{"formula": "V6SiC4", "sg": "Cmcm", "case": "(130) slab", "xc": "r2SCAN meta-GGA", "vacuum work function [eV]": 4.4}
{"formula": "ordered Mg0.25Zn0.75O", "sg": "Pmn21", "case": "ion: Cu, by: interstitial, directions: 3", "xc": "HSE06 (on a learned potential's structures, which DFT didn't relax again where its forces were small, with any size correction from that potential's own relaxations, and in HSE06's lattice)", "remark": "here with no correction for the supercell's size", "3D migration barrier of interstitial Cu (HSE06) [eV]": 0.70}